1. K2Po(OH)6 in R-3: r²SCAN E_form -1.25 eV/atom
2. GaAg9Mg2 in P4/mmm: r²SCAN E_form -0.08 eV/atom
3. Pd12FeTi3 in P4/mmm: r²SCAN E_form -0.54 eV/atom
4. Cs3As2F9 in P-3m1: r²SCAN E_form -2.61 eV/atom
5. SnNiFeTi in F-43m: r²SCAN E_form -0.28 eV/atom
6. Ti3ZrMgS8 in R-3m: r²SCAN E_form -1.63 eV/atom
7. SiS in Cmc21: r2SCAN+rVV10 E_form -0.49 eV/atom
8. Mn3MgCuO8 in C2/m: r2SCAN+U E_form -1.81 eV/atom
9. FeRh2Si in Cmcm: r²SCAN E_form -0.53 eV/atom
10. MgTi4O8 in F-43m: r2SCAN+U E_form -3.15 eV/atom
11. InIr2Ca2 in C2/c: r²SCAN E_form -0.53 eV/atom
12. Hf6Co2Ir in Immm: r²SCAN E_form -0.40 eV/atom